DFT results

Within Boltzmann equation in PET-MAD, on a structure that the potential relaxed and DFT didn't, ZnCoRhO4 (Imma) (temperature: 300) is found to have a fractional contribution of the wave-like channel to κph at T = 300 K from the BTE using a machine-learning potential (MLP) of 1 %, a Γ_4ph/Γ_total of heat-carrying modes (300 K, BTE, ML potential) of 6 % and a phonon mean free path at which the normalized cumulative κL reaches 0.5 (BTE with an MLFF, T = 300 K) of 166.8 nm. Within Boltzmann equation in PET-MAD, on a structure that the potential relaxed and DFT didn't, In2 N4 Sn1 Zn1 (I-42m) (temperature: 300) is found to have a fractional contribution of the wave-like channel to κph at T = 300 K from the BTE using a machine-learning potential (MLP) of 0.0 %, a Γ_4ph/Γ_total of heat-carrying modes (300 K, BTE, ML potential) of 7 %, a phonon mean free path at which the normalized cumulative κL reaches 0.5 (BTE with an MLFF, T = 300 K) of 205.1 nm, an aa component of the lattice thermal conductivity tensor at 300 K (phonon Boltzmann equation, ML interatomic potential) of 48.77 W/m-K, a BTE-calculated LTC along the b axis at 300 K using a machine-learning force field (MLFF) of 48.77 W/m-K and a lattice thermal conductivity along [001] at 300 K obtained by solving the BTE with MLIP force constants of 51.31 W/m-K. KRhO2 (R-3m) (temperature: 300, grain: 20) was studied in Boltzmann equation in PET-MAD, on a structure that the potential relaxed and DFT didn't, where its fractional contribution of the wave-like channel to κph at T = 300 K from the BTE using a machine-learning potential (MLP) equals 0.0 %, its Γ_4ph/Γ_total of heat-carrying modes (300 K, BTE, ML potential) equals 17 %, its phonon mean free path at which the normalized cumulative κL reaches 0.5 (BTE with an MLFF, T = 300 K) equals 62.6 nm and its mean phonon thermal conductivity κph at 300 K and 20 nm grain size from the Boltzmann transport equation with a machine-learned interatomic potential equals 11.13 W/m-K. Cu1 Ga2 P3 S1 Si1 (Pmn21) (temperature: 300) was studied in Boltzmann equation in PET-MAD, on a structure that the potential relaxed and DFT didn't, where its fractional contribution of the wave-like channel to κph at T = 300 K from the BTE using a machine-learning potential (MLP) equals 1 %, its Γ_4ph/Γ_total of heat-carrying modes (300 K, BTE, ML potential) equals 6 % and its phonon mean free path at which the normalized cumulative κL reaches 0.5 (BTE with an MLFF, T = 300 K) equals 167.6 nm. Bi2UO6 (P-3m1) (temperature: 300) was studied in Boltzmann equation in PET-OMat, on a structure that the potential relaxed and DFT didn't, where its fractional contribution of the wave-like channel to κph at T = 300 K from the BTE using a machine-learning potential (MLP) equals 18 %, its Γ_4ph/Γ_total of heat-carrying modes (300 K, BTE, ML potential) equals 8 % and its phonon mean free path at which the normalized cumulative κL reaches 0.5 (BTE with an MLFF, T = 300 K) equals 9.7 nm. Within Boltzmann equation in PET-MAD, on a structure that the potential relaxed and DFT didn't, CuZn2GaS4 (Pmn21) (temperature: 300) is found to have a fractional contribution of the wave-like channel to κph at T = 300 K from the BTE using a machine-learning potential (MLP) of 1 %, a Γ_4ph/Γ_total of heat-carrying modes (300 K, BTE, ML potential) of 17 % and a phonon mean free path at which the normalized cumulative κL reaches 0.5 (BTE with an MLFF, T = 300 K) of 202.9 nm. Within Boltzmann equation in PET-MAD, on a structure that the potential relaxed and DFT didn't, Ba2 Hg1 P2 (Ibam) (temperature: 300) is found to have a fractional contribution of the wave-like channel to κph at T = 300 K from the BTE using a machine-learning potential (MLP) of 19 %, a Γ_4ph/Γ_total of heat-carrying modes (300 K, BTE, ML potential) of 11 % and a phonon mean free path at which the normalized cumulative κL reaches 0.5 (BTE with an MLFF, T = 300 K) of 9.2 nm. ZrO2 (Pca21) (temperature: 300) was studied in Boltzmann equation in PET-OMAD, on a structure that the potential relaxed and DFT didn't, where its fractional contribution of the wave-like channel to κph at T = 300 K from the BTE using a machine-learning potential (MLP) equals 6 %, its Γ_4ph/Γ_total of heat-carrying modes (300 K, BTE, ML potential) equals 2 % and its phonon mean free path at which the normalized cumulative κL reaches 0.5 (BTE with an MLFF, T = 300 K) equals 25.1 nm. Within Boltzmann equation in PET-MAD, on a structure that the potential relaxed and DFT didn't, PdAu2O4 (I41/a) (temperature: 300) is found to have a fractional contribution of the wave-like channel to κph at T = 300 K from the BTE using a machine-learning potential (MLP) of 1 %, a Γ_4ph/Γ_total of heat-carrying modes (300 K, BTE, ML potential) of 4 % and a phonon mean free path at which the normalized cumulative κL reaches 0.5 (BTE with an MLFF, T = 300 K) of 87.4 nm. Hf2 N2 Se1 (P63/mmc) (temperature: 300) was studied in Boltzmann equation in PET-MAD, on a structure that the potential relaxed and DFT didn't, where its fractional contribution of the wave-like channel to κph at T = 300 K from the BTE using a machine-learning potential (MLP) equals 1 %, its Γ_4ph/Γ_total of heat-carrying modes (300 K, BTE, ML potential) equals 6 % and its phonon mean free path at which the normalized cumulative κL reaches 0.5 (BTE with an MLFF, T = 300 K) equals 27.5 nm. Within Boltzmann equation in PET-MAD, on a structure that the potential relaxed and DFT didn't, Bi2 In1 Na1 O6 (R3) (temperature: 300) is found to have a fractional contribution of the wave-like channel to κph at T = 300 K from the BTE using a machine-learning potential (MLP) of 18 %, a Γ_4ph/Γ_total of heat-carrying modes (300 K, BTE, ML potential) of 6 % and a phonon mean free path at which the normalized cumulative κL reaches 0.5 (BTE with an MLFF, T = 300 K) of 44.1 nm. Be2 C2 O1 Sc2 (R-3m) (temperature: 300) was studied in Boltzmann equation in PET-MAD, on a structure that the potential relaxed and DFT didn't, where its fractional contribution of the wave-like channel to κph at T = 300 K from the BTE using a machine-learning potential (MLP) equals 1 %, its Γ_4ph/Γ_total of heat-carrying modes (300 K, BTE, ML potential) equals 7 % and its phonon mean free path at which the normalized cumulative κL reaches 0.5 (BTE with an MLFF, T = 300 K) equals 42.2 nm. Li3 N1 O3 W1 (R3m) (temperature: 300) was studied in Boltzmann equation in PET-MAD, on a structure that the potential relaxed and DFT didn't, where its fractional contribution of the wave-like channel to κph at T = 300 K from the BTE using a machine-learning potential (MLP) equals 3 %, its Γ_4ph/Γ_total of heat-carrying modes (300 K, BTE, ML potential) equals 6 %, its phonon mean free path at which the normalized cumulative κL reaches 0.5 (BTE with an MLFF, T = 300 K) equals 30.6 nm, its aa component of the lattice thermal conductivity tensor at 300 K (phonon Boltzmann equation, ML interatomic potential) equals 11.35 W/m-K, its BTE-calculated LTC along the b axis at 300 K using a machine-learning force field (MLFF) equals 11.35 W/m-K and its lattice thermal conductivity along [001] at 300 K obtained by solving the BTE with MLIP force constants equals 12.66 W/m-K. Within Boltzmann equation in PET-MAD, on a structure that the potential relaxed and DFT didn't, Ge1 Pt1 Se1 (Pca21) (temperature: 300) is found to have a fractional contribution of the wave-like channel to κph at T = 300 K from the BTE using a machine-learning potential (MLP) of 0.0 %, a Γ_4ph/Γ_total of heat-carrying modes (300 K, BTE, ML potential) of 2 % and a phonon mean free path at which the normalized cumulative κL reaches 0.5 (BTE with an MLFF, T = 300 K) of 111.8 nm. I1 N2 Sm1 Th1 (P3m1) (temperature: 300) was studied in Boltzmann equation in PET-OMat, on a structure that the potential relaxed and DFT didn't, where its fractional contribution of the wave-like channel to κph at T = 300 K from the BTE using a machine-learning potential (MLP) equals 1 %, its Γ_4ph/Γ_total of heat-carrying modes (300 K, BTE, ML potential) equals 17 % and its phonon mean free path at which the normalized cumulative κL reaches 0.5 (BTE with an MLFF, T = 300 K) equals 30.3 nm. Ba2 Ce1 O6 Zr1 (C2/m) (temperature: 300) was studied in Boltzmann equation in PET-OMat, on a structure that the potential relaxed and DFT didn't, where its fractional contribution of the wave-like channel to κph at T = 300 K from the BTE using a machine-learning potential (MLP) equals 28 %, its Γ_4ph/Γ_total of heat-carrying modes (300 K, BTE, ML potential) equals 18 % and its phonon mean free path at which the normalized cumulative κL reaches 0.5 (BTE with an MLFF, T = 300 K) equals 2.6 nm. Cu1 In1 P4 Sn2 (I-4) (temperature: 300) was studied in Boltzmann equation in PET-MAD, on a structure that the potential relaxed and DFT didn't, where its fractional contribution of the wave-like channel to κph at T = 300 K from the BTE using a machine-learning potential (MLP) equals 0.0 %, its Γ_4ph/Γ_total of heat-carrying modes (300 K, BTE, ML potential) equals 17 % and its phonon mean free path at which the normalized cumulative κL reaches 0.5 (BTE with an MLFF, T = 300 K) equals 333.7 nm. Al1 Co2 Lu1 O6 (Cmcm) (temperature: 300) was studied in Boltzmann equation in PET-MAD, on a structure that the potential relaxed and DFT didn't, where its fractional contribution of the wave-like channel to κph at T = 300 K from the BTE using a machine-learning potential (MLP) equals 2 %, its Γ_4ph/Γ_total of heat-carrying modes (300 K, BTE, ML potential) equals 3 % and its phonon mean free path at which the normalized cumulative κL reaches 0.5 (BTE with an MLFF, T = 300 K) equals 34.2 nm. Within Boltzmann equation in PET-MAD, on a structure that the potential relaxed and DFT didn't, MgScON (P4/mmm) (temperature: 300) is found to have a fractional contribution of the wave-like channel to κph at T = 300 K from the BTE using a machine-learning potential (MLP) of 1 %, a Γ_4ph/Γ_total of heat-carrying modes (300 K, BTE, ML potential) of 10 % and a phonon mean free path at which the normalized cumulative κL reaches 0.5 (BTE with an MLFF, T = 300 K) of 42.1 nm. Within Boltzmann equation in PET-MAD, on a structure that the potential relaxed and DFT didn't, Cs1 Rb1 Se3 Si1 (C2/m) (temperature: 300) is found to have a fractional contribution of the wave-like channel to κph at T = 300 K from the BTE using a machine-learning potential (MLP) of 24 %, a Γ_4ph/Γ_total of heat-carrying modes (300 K, BTE, ML potential) of 17 % and a phonon mean free path at which the normalized cumulative κL reaches 0.5 (BTE with an MLFF, T = 300 K) of 7.6 nm. Within Boltzmann equation in PET-MAD, on a structure that the potential relaxed and DFT didn't, Cu2 O4 Sr1 (Fmmm) (temperature: 300) is found to have a fractional contribution of the wave-like channel to κph at T = 300 K from the BTE using a machine-learning potential (MLP) of 2 %, a Γ_4ph/Γ_total of heat-carrying modes (300 K, BTE, ML potential) of 10 % and a phonon mean free path at which the normalized cumulative κL reaches 0.5 (BTE with an MLFF, T = 300 K) of 22.9 nm. Rb1 Sc5 Te8 (C2/m) (temperature: 300) was studied in Boltzmann equation in PET-MAD, on a structure that the potential relaxed and DFT didn't, where its fractional contribution of the wave-like channel to κph at T = 300 K from the BTE using a machine-learning potential (MLP) equals 16 %, its Γ_4ph/Γ_total of heat-carrying modes (300 K, BTE, ML potential) equals 14 % and its phonon mean free path at which the normalized cumulative κL reaches 0.5 (BTE with an MLFF, T = 300 K) equals 6.3 nm. Br1 Ca1 Cl1 (P21/c) (temperature: 300) was studied in Boltzmann equation in PET-MAD, on a structure that the potential relaxed and DFT didn't, where its fractional contribution of the wave-like channel to κph at T = 300 K from the BTE using a machine-learning potential (MLP) equals 20 %, its Γ_4ph/Γ_total of heat-carrying modes (300 K, BTE, ML potential) equals 7 % and its phonon mean free path at which the normalized cumulative κL reaches 0.5 (BTE with an MLFF, T = 300 K) equals 10.8 nm. Within Boltzmann equation in PET-MAD, on a structure that the potential relaxed and DFT didn't, CaSc2S4 (P21/m) (temperature: 300) is found to have a fractional contribution of the wave-like channel to κph at T = 300 K from the BTE using a machine-learning potential (MLP) of 6 %, a Γ_4ph/Γ_total of heat-carrying modes (300 K, BTE, ML potential) of 6 % and a phonon mean free path at which the normalized cumulative κL reaches 0.5 (BTE with an MLFF, T = 300 K) of 15.9 nm. Within Boltzmann equation in PET-MAD, on a structure that the potential relaxed and DFT didn't, rosiaite-type SrSb2O6 (temperature: 300) is found to have a fractional contribution of the wave-like channel to κph at T = 300 K from the BTE using a machine-learning potential (MLP) of 2 %, a Γ_4ph/Γ_total of heat-carrying modes (300 K, BTE, ML potential) of 5 % and a phonon mean free path at which the normalized cumulative κL reaches 0.5 (BTE with an MLFF, T = 300 K) of 37.9 nm. chalcopyrite AgGaS2 (temperature: 300) was studied in Boltzmann equation in PET-OMAD, on a structure that the potential relaxed and DFT didn't, where its fractional contribution of the wave-like channel to κph at T = 300 K from the BTE using a machine-learning potential (MLP) equals 8 %, its Γ_4ph/Γ_total of heat-carrying modes (300 K, BTE, ML potential) equals 32 % and its phonon mean free path at which the normalized cumulative κL reaches 0.5 (BTE with an MLFF, T = 300 K) equals 25.2 nm. Within Boltzmann equation in PET-MAD, on a structure that the potential relaxed and DFT didn't, delafossite CuCoO2 (R-3m) (temperature: 300) is found to have a fractional contribution of the wave-like channel to κph at T = 300 K from the BTE using a machine-learning potential (MLP) of 0.0 %, a Γ_4ph/Γ_total of heat-carrying modes (300 K, BTE, ML potential) of 11 % and a phonon mean free path at which the normalized cumulative κL reaches 0.5 (BTE with an MLFF, T = 300 K) of 125.8 nm. Ce2 N2 Te1 (P-3m1) (temperature: 300) was studied in Boltzmann equation in PET-OMat, on a structure that the potential relaxed and DFT didn't, where its fractional contribution of the wave-like channel to κph at T = 300 K from the BTE using a machine-learning potential (MLP) equals 1 %, its Γ_4ph/Γ_total of heat-carrying modes (300 K, BTE, ML potential) equals 6 % and its phonon mean free path at which the normalized cumulative κL reaches 0.5 (BTE with an MLFF, T = 300 K) equals 36.0 nm. Al1 Ge1 K1 (P-6m2) (temperature: 300, grain: 50) was studied in Boltzmann equation in PET-MAD, on a structure that the potential relaxed and DFT didn't, where its fractional contribution of the wave-like channel to κph at T = 300 K from the BTE using a machine-learning potential (MLP) equals 0.0 %, its Γ_4ph/Γ_total of heat-carrying modes (300 K, BTE, ML potential) equals 16 %, its phonon mean free path at which the normalized cumulative κL reaches 0.5 (BTE with an MLFF, T = 300 K) equals 37.9 nm and its mean phonon thermal conductivity κph at 300 K and 50 nm grain size from the Boltzmann transport equation with a machine-learned interatomic potential equals 3.53 W/m-K. Within Boltzmann equation in PET-MAD, on a structure that the potential relaxed and DFT didn't, F4 La1 Rb1 (P4/mmm) (temperature: 300) is found to have a fractional contribution of the wave-like channel to κph at T = 300 K from the BTE using a machine-learning potential (MLP) of 6 % and a Γ_4ph/Γ_total of heat-carrying modes (300 K, BTE, ML potential) of 9 %. Cu1 K1 Se4 Sm2 (Cmcm) (temperature: 300) was studied in Boltzmann equation in PET-OMat, on a structure that the potential relaxed and DFT didn't, where its fractional contribution of the wave-like channel to κph at T = 300 K from the BTE using a machine-learning potential (MLP) equals 14 %, its Γ_4ph/Γ_total of heat-carrying modes (300 K, BTE, ML potential) equals 17 % and its phonon mean free path at which the normalized cumulative κL reaches 0.5 (BTE with an MLFF, T = 300 K) equals 18.5 nm. Rb2 Se3 (Cmc21) (temperature: 300) was studied in Boltzmann equation in PET-MAD, on a structure that the potential relaxed and DFT didn't, where its fractional contribution of the wave-like channel to κph at T = 300 K from the BTE using a machine-learning potential (MLP) equals 18 %, its Γ_4ph/Γ_total of heat-carrying modes (300 K, BTE, ML potential) equals 11 % and its phonon mean free path at which the normalized cumulative κL reaches 0.5 (BTE with an MLFF, T = 300 K) equals 9.3 nm.